First-principles data

## potassium silver bromide (KAgBr2) (P-3m1), pressure: 1 GPa
PBE0 results
calculated minimum vertical band gap: 3.912 eV

## ordered KAgSe0.5Te0.5 (P4mm), uniaxial strain ∥ [001]: +2.4%
HSE06@PBE results
calculated minimum vertical band gap: 1.358 eV

## Ga8P7Sb (Cm)
HSE03 results
calculated minimum vertical band gap: 1.098 eV

## Cd2MgSSe2 (I-4m2)
LDA results
calculated minimum vertical band gap: 1.009 eV